Computed values

compound & system & theory & remark & result \\
\hline
β-Si3N4(0001) with a mixed termination of 6.0 NH2 nm⁻² and 6.0 NH nm⁻² & etch step (*N)Si(OH)3 + H2O(g) → *NH + Si(OH)4(g) (H2O breaking the last Si-N back bond, with a neighbouring group of the surface as the proton's relay; once the site has reacted with 2 H2O), 1.50 nm² supercell & transition-state theory on HSE06-D3(BJ)//r2SCAN+rVV10 with a CCSD(T) cluster correction & r2SCAN+rVV10 missed its lab check on barriers; a lower path may exist & log10 of the reaction rate per free site in s⁻¹ from the gas phase at 1 Torr and 25 °C -18.2; log10 of the reaction rate per free site in s⁻¹ from the gas phase at 1 Torr and 250 °C -8.3; log10 of the reaction rate per free site in s⁻¹ from the gas phase at 1 Torr and 600 °C -2.8; log10(k/s⁻¹) for barrier crossing from the adsorbed state at 25 °C -15.5; log10(k/s⁻¹) for barrier crossing from the adsorbed state at 250 °C -2.2; log10(k/s⁻¹) for barrier crossing from the adsorbed state at 600 °C 5.0 \\
clean GaN(10-10) apart from one Mg atom occupying the nearest like top-layer site not bonded to the site & reaction NH3(g) + CH3* → NH2* + CH4(g) (exchange with a surface group; the molecule's H atom bonds to the surface group's C atom, and the rest of the molecule stays on the surface) at a surface Ga atom, neighbouring N site occupied by H, cell area 1.32 nm² & transition-state theory on rev-vdW-DF2//r2SCAN+rVV10 & not checked against measurements & log10 of the reaction rate per free site in s⁻¹ from the gas at 1 Torr and 700 °C 1.6; log10 of the reaction rate per free site in s⁻¹ from the gas at 1 Torr and 900 °C 1.8; log10 of the reaction rate per free site in s⁻¹ from the gas at 1 Torr and 1100 °C 1.9; log10(k/s⁻¹) from the adsorbed state at 700 °C 5.8; log10(k/s⁻¹) from the adsorbed state at 900 °C 7.0; log10(k/s⁻¹) from the adsorbed state at 1100 °C 7.9 \\
otherwise H-covered Si(001)-2×1 with rebonded SB steps & reaction SiH2Br2(g) → SiH2Br* + Br* (dissociative adsorption) at two neighbouring rebonded atoms at a step's foot (bare Si and bare Si), 4.73 nm² cell & transition-state theory on r2SCAN+rVV10 & this method missed its lab check on barriers; a lower path may exist & log10 of the reaction rate per free site in s⁻¹ from the gas at 1 Torr and 400 °C 3.1; log10 of the reaction rate per free site in s⁻¹ from the gas at 1 Torr and 600 °C 2.7; log10 of the reaction rate per free site in s⁻¹ from the gas at 1 Torr and 800 °C 2.4; log10 of the reaction rate per free site in s⁻¹ from the gas at 1 Torr and 1000 °C 2.3 \\
H-terminated 4H-SiC(11-20) & reaction SiH2Cl2(g) + H* → SiH2Cl* + HCl(g) (exchange with a surface group; the molecule's Si atom gives one of its own H atoms to the leaving group, and takes the surface's) at a surface Si atom, 1.07 nm² surface cell & transition-state theory on HSE06-D3(BJ)//r2SCAN+rVV10 with a CCSD(T) cluster correction & not checked against measurements; a lower path may exist & log10 of the reaction rate per free site (s⁻¹) from the gas phase at 1 Torr and 1100 °C -5.9; log10 of the reaction rate per free site (s⁻¹) from the gas phase at 1 Torr and 1350 °C -4.4; log10 of the reaction rate per free site (s⁻¹) from the gas phase at 1 Torr and 1600 °C -3.2; log10(k/s⁻¹) from the adsorbed state at 1100 °C 3.1 \\
H-terminated Ge(100)-(2×1) (one H per dimer atom) & etch step (*Ge)2(*GeH)Ge(OCH3) + H2O(g) → (*Ge)2Ge(OCH3)(OH) + *GeH2 (H2O breaking the Ge-Ge dimer bond), 1.28 nm² supercell & transition-state theory on HSE06-D3(BJ)//r2SCAN+rVV10 & r2SCAN+rVV10 missed its lab check on barriers & log10 of the reaction rate per free site in s⁻¹ from the gas phase at 1 Torr and 25 °C -13.9; log10 of the reaction rate per free site in s⁻¹ from the gas phase at 1 Torr and 250 °C -6.7; log10 of the reaction rate per free site in s⁻¹ from the gas phase at 1 Torr and 600 °C -2.7; log10(k/s⁻¹) for barrier crossing from the adsorbed state at 25 °C -9.9; log10(k/s⁻¹) for barrier crossing from the adsorbed state at 250 °C -0.5; log10(k/s⁻¹) for barrier crossing from the adsorbed state at 600 °C 4.5 \\
hydroxylated monoclinic-phase HfO2(-111) at 2.3 terminal plus 2.3 bridging OH per nm² & reaction O-H* + SiH3Cl → O-SiH3* + HCl (first ligand exchange), 1.31 nm² surface cell & transition-state theory on RPBE//r2SCAN+rVV10 & r2SCAN+rVV10 missed its lab check on barriers; a higher saddle may lie on the way; a lower path may exist; other bonds change too & log10 of the reaction rate per free site (s⁻¹) from the gas phase at 1 Torr and 200 °C -6.5; log10 of the reaction rate per free site (s⁻¹) from the gas phase at 1 Torr and 300 °C -4.9; log10 of the reaction rate per free site (s⁻¹) from the gas phase at 1 Torr and 400 °C -3.8 \\
α-cristobalite SiO2(101) terminated by 4.9 non-geminal single silanol groups per nm² & reaction O-Fe(iPr-amd)* + NH3 → O-Fe(NH2)* + HiPr-amd (co-reactant's ligand exchange; following O-H* + Fe(iPr-amd)2 → O-Fe(iPr-amd)* + HiPr-amd; the grafted Fe is bonded to one O and one OH of the surface; iPr-amd = N,N'-diisopropylacetamidinato), surface cell area 1.63 nm² & transition-state theory on HSE06-D3(BJ)//r2SCAN+rVV10 & r2SCAN+rVV10 missed its lab check on barriers; the products lie above the transition state & log10 of the reaction rate per free site in s⁻¹ from the gas at 1 Torr and 200 °C 3.2; log10 of the reaction rate per free site in s⁻¹ from the gas at 1 Torr and 300 °C 3.0; log10 of the reaction rate per free site in s⁻¹ from the gas at 1 Torr and 400 °C 2.9; log10(k/s⁻¹) from the adsorbed state at 100 °C 2.3; log10(k/s⁻¹) from the adsorbed state at 200 °C 4.4; log10(k/s⁻¹) from the adsorbed state at 300 °C 5.7 \\
clean InSb(110) & reaction AsH3(g) → AsH2* + H* (dissociative adsorption; AsH2 goes to the In atom and H to the Sb atom) at two bonded surface atoms (bare In and bare Sb), 1.80 nm² cell & transition-state theory on ωB97M-V//r2SCAN+rVV10 & r2SCAN+rVV10 missed its lab check on barriers & log10 of the reaction rate per free site in s⁻¹ from the gas at 1 Torr and 300 °C -5.5; log10 of the reaction rate per free site in s⁻¹ from the gas at 1 Torr and 400 °C -4.2; log10 of the reaction rate per free site in s⁻¹ from the gas at 1 Torr and 500 °C -3.3; log10(k/s⁻¹) from the adsorbed state at 300 °C -0.6; log10(k/s⁻¹) from the adsorbed state at 400 °C 1.3; log10(k/s⁻¹) from the adsorbed state at 500 °C 2.7 \\
clean r-TiO2(110) & reaction H2 → H* + H* (dissociative adsorption), surface cell area 1.15 nm² & transition-state theory on HSE06-D3(BJ)//r2SCAN+rVV10 & r2SCAN+rVV10 missed its lab check on barriers; sensitive to the slab's thickness & log10 of the reaction rate per free site in s⁻¹ from the gas at 1 Torr and 100 °C -4.8; log10 of the reaction rate per free site in s⁻¹ from the gas at 1 Torr and 200 °C -3.1; log10 of the reaction rate per free site in s⁻¹ from the gas at 1 Torr and 300 °C -2.0; log10 of the reaction rate per free site in s⁻¹ from the gas at 1 Torr and 400 °C -1.2; log10(k/s⁻¹) from the adsorbed state at 100 °C 1.6 \\
otherwise H-covered Ge(001)-2×1 & reaction Ge2H6(g) → GeH3* + GeH3* (dissociative adsorption; GeH3 goes to the Ge atom and GeH3 to the P atom) at the two atoms of one dimer (bare Ge and bare P), 2.56 nm² cell & transition-state theory on r2SCAN+rVV10 & this method missed its lab check on barriers & log10 of the reaction rate per free site in s⁻¹ from the gas at 1 Torr and 300 °C -1.2; log10 of the reaction rate per free site in s⁻¹ from the gas at 1 Torr and 400 °C -0.6; log10 of the reaction rate per free site in s⁻¹ from the gas at 1 Torr and 500 °C -0.3; log10(k/s⁻¹) from the adsorbed state at 300 °C 6.9; log10(k/s⁻¹) from the adsorbed state at 400 °C 7.7; log10(k/s⁻¹) from the adsorbed state at 500 °C 8.3 \\
LiF(100) surface & ligand transfer F* + CH3COCl → Cl* + CH3COF, which hands Cl to a top Li atom (originally bonded to 5 F), surface unit cell of 1.18 nm² & transition-state theory on r2SCAN+rVV10 & this method missed its lab check on barriers; a lower path may exist; the saddle may be that of another motion & log10 of the reaction rate per free site (s⁻¹) from the gas at 1 Torr and 150 °C -10.3; log10 of the reaction rate per free site (s⁻¹) from the gas at 1 Torr and 250 °C -8.1; log10 of the reaction rate per free site (s⁻¹) from the gas at 1 Torr and 350 °C -6.7; log10(k/s⁻¹) from the adsorbed state at 150 °C -3.3; log10(k/s⁻¹) from the adsorbed state at 250 °C -0.3; log10(k/s⁻¹) from the adsorbed state at 350 °C 1.7 \\
hydrogen-covered InN(0001) & reaction Al(CH3)3(g) + H* → Al(CH3)2* + CH4(g) (exchange with a surface group; the molecule's C atom bonds to the surface group's H atom, and the rest of the molecule stays on the surface) at a surface In atom, θ(H) = 3/4, in-plane cell area 1.30 nm² & transition-state theory on rev-vdW-DF2//r2SCAN+rVV10 & not checked against measurements; a carrier lies partly on the slab's underside; the barrier may be largely the molecule's release from another site & log10 of the reaction rate per free site in s⁻¹ from the gas at 1 Torr and 400 °C -1.0; log10 of the reaction rate per free site in s⁻¹ from the gas at 1 Torr and 550 °C -0.9; log10 of the reaction rate per free site in s⁻¹ from the gas at 1 Torr and 700 °C -0.7; log10(k/s⁻¹) from the adsorbed state at 400 °C 5.1; log10(k/s⁻¹) from the adsorbed state at 550 °C 6.4; log10(k/s⁻¹) from the adsorbed state at 700 °C 7.3 \\
hydrogen-passivated Si0.5Ge0.5(100)-2×1 surface with a single H bonded to every dimer atom & etch step (*Ge)(*Si)GeF2 + HF(g) → (*Si)GeF3 + *GeH (HF breaking the Ge-Ge back bond; once the site has reacted with 1 HF), at the Ge whose 2.43 Å bond ruptures, initially bound to F at 1.75 and 1.77 Å, Si at 2.39 Å and Ge at 2.43 Å, lateral cell area 1.22 nm² & transition-state theory on HSE06-D3(BJ)//r2SCAN+rVV10 with a ωB97M-V cluster correction & r2SCAN+rVV10 missed its lab check on barriers; one random arrangement of the alloy & log10 of the reaction rate per free site in s⁻¹ from the gas phase at 1 Torr and 25 °C -26.1; log10 of the reaction rate per free site in s⁻¹ from the gas phase at 1 Torr and 250 °C -13.7; log10 of the reaction rate per free site in s⁻¹ from the gas phase at 1 Torr and 600 °C -6.9; log10(k/s⁻¹) for barrier crossing from the adsorbed state at 25 °C -22.7; log10(k/s⁻¹) for barrier crossing from the adsorbed state at 250 °C -7.6; log10(k/s⁻¹) for barrier crossing from the adsorbed state at 600 °C 0.4 \\
amorphous Ta2O5 surface bearing 4.7 OH groups per nm² & reaction O-Ta(NMe2)4* + H2O → O-Ta(NMe2)3(OH)* + HNMe2 (co-reactant's ligand exchange; following O-H* + Ta(NMe2)5 → O-Ta(NMe2)4* + HNMe2; the grafted Ta is bonded to one O and one OH of the surface), surface cell area 1.27 nm² & transition-state theory on ωB97M-V//r2SCAN+rVV10 & r2SCAN+rVV10 missed its lab check on barriers; a barrierless path may exist; one patch of a glass that a learned potential made; the products lie above the transition state & log10 of the reaction rate per free site in s⁻¹ from the gas at 1 Torr and 100 °C 2.0; log10 of the reaction rate per free site in s⁻¹ from the gas at 1 Torr and 200 °C 1.9; log10 of the reaction rate per free site in s⁻¹ from the gas at 1 Torr and 300 °C 1.9; log10 of the reaction rate per free site in s⁻¹ from the gas at 1 Torr and 400 °C 1.9 \\
diamond(111), with one H on each top C atom & etch step (*C)3CH + H2O(g) → (*C)2CH(OH) + *CH (H2O breaking the C-C back bond), 0.88 nm² cell & transition-state theory on HSE06-D3(BJ)//r2SCAN+rVV10 with a ωB97M-V cluster correction & r2SCAN+rVV10 missed its lab check on barriers & log10 of the reaction rate per free site in s⁻¹ from the gas phase at 1 Torr and 25 °C -110.5; log10 of the reaction rate per free site in s⁻¹ from the gas phase at 1 Torr and 250 °C -61.8; log10 of the reaction rate per free site in s⁻¹ from the gas phase at 1 Torr and 600 °C -35.7; log10(k/s⁻¹) for barrier crossing from the adsorbed state at 25 °C -104.8 \\
otherwise H-terminated Ge(001)-(2×1) & reaction Si3H8(g) → SiH(SiH3)2* + H* (dissociative adsorption; SiH(SiH3)2 goes to the Ge atom and H to the Sn atom) at the two atoms of one dimer (bare Ge and bare Sn), surface cell area 2.56 nm² & transition-state theory on r2SCAN+rVV10 & this method missed its lab check on barriers; a lower path may exist & log10 of the reaction rate per free site in s⁻¹ from the gas at 1 Torr and 300 °C -0.7; log10 of the reaction rate per free site in s⁻¹ from the gas at 1 Torr and 400 °C -0.4; log10 of the reaction rate per free site in s⁻¹ from the gas at 1 Torr and 500 °C -0.2; log10(k/s⁻¹) from the adsorbed state at 300 °C 6.5; log10(k/s⁻¹) from the adsorbed state at 400 °C 7.4; log10(k/s⁻¹) from the adsorbed state at 500 °C 8.1 \\
unpassivated clean AlSb(110) surface & reaction SiH4(g) → SiH3* + H* (dissociative adsorption; SiH3 goes to the Sb atom and H to the Al atom) at two bonded surface atoms (bare Al and bare Sb), surface cell area 1.61 nm² & transition-state theory on r2SCAN+rVV10 & this method missed its lab check on barriers & log10 of the reaction rate per free site in s⁻¹ from the gas at 1 Torr and 400 °C -2.4; log10 of the reaction rate per free site in s⁻¹ from the gas at 1 Torr and 550 °C -1.4; log10 of the reaction rate per free site in s⁻¹ from the gas at 1 Torr and 700 °C -0.7; log10(k/s⁻¹) from the adsorbed state at 400 °C 4.2; log10(k/s⁻¹) from the adsorbed state at 550 °C 5.6; log10(k/s⁻¹) from the adsorbed state at 700 °C 6.6 \\
bare tetragonal W2N(001), of the β-Mo2N type & etch step *W + *NH2 + HF(g) → *W-F + NH3(g) (HF turning NH2 into NH3; once the site has reacted with 2 HF), surface unit cell of 1.46 nm² & transition-state theory on r2SCAN+rVV10 & not checked against measurements; the products lie above the transition state; the surface is metastable, as it has a lower form & log10 of the reaction rate per free site (s⁻¹) from the gas at 1 Torr and 250 °C 4.7; log10 of the reaction rate per free site (s⁻¹) from the gas at 1 Torr and 600 °C 4.0; log10(k/s⁻¹) from the adsorbed state at 25 °C 1.6; log10(k/s⁻¹) from the adsorbed state at 250 °C 6.7; log10(k/s⁻¹) from the adsorbed state at 600 °C 9.4 \\
unpassivated clean GaAs(110) surface & reaction Zn(CH3)2(g) → ZnCH3* + CH3* (dissociative adsorption; ZnCH3 goes to the As atom and CH3 to the Ga atom) at two top atoms that face each other across a trough (bare Ga and bare As), surface cell area 1.35 nm² & transition-state theory on ωB97M-V//r2SCAN+rVV10 & r2SCAN+rVV10 missed its lab check on barriers & log10 of the reaction rate per free site in s⁻¹ from the gas at 1 Torr and 700 °C 4.5; log10(k/s⁻¹) from the adsorbed state at 400 °C 11.8; log10(k/s⁻¹) from the adsorbed state at 550 °C 11.9; log10(k/s⁻¹) from the adsorbed state at 700 °C 12.0 \\
hydroxylated bixbyite In2O3(111) (3.4 bridging OH nm⁻²) & reaction OH* + N2H4 → NHNH2* + H2O (surface group's replacement), surface cell area 1.78 nm² & transition-state theory on rev-vdW-DF2//r2SCAN+rVV10 & not checked against measurements; the barrier may be largely the molecule's release from another site; the products lie above the transition state & log10 of the reaction rate per free site in s⁻¹ from the gas at 1 Torr and 300 °C 4.8; log10 of the reaction rate per free site in s⁻¹ from the gas at 1 Torr and 400 °C 4.3; log10(k/s⁻¹) from the adsorbed state at 100 °C 2.6; log10(k/s⁻¹) from the adsorbed state at 200 °C 4.9; log10(k/s⁻¹) from the adsorbed state at 300 °C 6.5; log10(k/s⁻¹) from the adsorbed state at 400 °C 7.5 \\
LaCl3(10-10) surface & ligand transfer Cl* + Al(CH3)3 → CH3* + AlCl(CH3)2, which hands CH3 to a top La atom (originally bonded to 8 Cl), surface unit cell of 1.96 nm² & transition-state theory on rev-vdW-DF2//r2SCAN+rVV10 & r2SCAN+rVV10 missed its lab check on barriers; a lower path may exist; the products lie above the transition state & log10 of the reaction rate per free site (s⁻¹) from the gas at 1 Torr and 150 °C -9.0; log10 of the reaction rate per free site (s⁻¹) from the gas at 1 Torr and 250 °C -7.5; log10 of the reaction rate per free site (s⁻¹) from the gas at 1 Torr and 350 °C -6.5; log10(k/s⁻¹) from the adsorbed state at 150 °C -4.7; log10(k/s⁻¹) from the adsorbed state at 250 °C -1.5; log10(k/s⁻¹) from the adsorbed state at 350 °C 0.7 \\
GaN(10-10) with each surface Ga terminated by one F and each surface N by one H & etch step *GaF + *NH + HF(g) → *GaF-F + *NH-H (HF splitting its H-F bond over GaF and NH), 0.99 nm² supercell & transition-state theory on RPBE//r2SCAN+rVV10 & not checked against measurements & log10 of the reaction rate per free site in s⁻¹ from the gas phase at 1 Torr and 25 °C -26.0; log10 of the reaction rate per free site in s⁻¹ from the gas phase at 1 Torr and 250 °C -13.9; log10 of the reaction rate per free site in s⁻¹ from the gas phase at 1 Torr and 600 °C -7.4; log10(k/s⁻¹) for barrier crossing from the adsorbed state at 25 °C -18.7 \\
MgF2(110) surface & ligand transfer F* + BCl3 → Cl* + BFCl2, which hands Cl to a top Mg atom (originally bonded to 5 F; already with 1 Cl in place of as many F), surface unit cell of 1.58 nm² & transition-state theory on rev-vdW-DF2//r2SCAN+rVV10 & r2SCAN+rVV10 missed its lab check on barriers; a lower path may exist; the products lie above the transition state & log10 of the reaction rate per free site (s⁻¹) from the gas at 1 Torr and 150 °C -2.0; log10 of the reaction rate per free site (s⁻¹) from the gas at 1 Torr and 250 °C -1.4; log10 of the reaction rate per free site (s⁻¹) from the gas at 1 Torr and 350 °C -0.9; log10(k/s⁻¹) from the adsorbed state at 150 °C 1.6; log10(k/s⁻¹) from the adsorbed state at 250 °C 3.8; log10(k/s⁻¹) from the adsorbed state at 350 °C 5.3 \\
clean TiN(100) & reaction H2O → OH* + H* (dissociative adsorption), surface cell area 1.16 nm² & transition-state theory on r2SCAN+rVV10 & this method missed its lab check on barriers; its electronic state is in doubt & log10 of the reaction rate per free site in s⁻¹ from the gas at 1 Torr and 400 °C 4.9; log10(k/s⁻¹) from the adsorbed state at 100 °C 8.4; log10(k/s⁻¹) from the adsorbed state at 200 °C 9.1; log10(k/s⁻¹) from the adsorbed state at 300 °C 9.6; log10(k/s⁻¹) from the adsorbed state at 400 °C 10.0 \\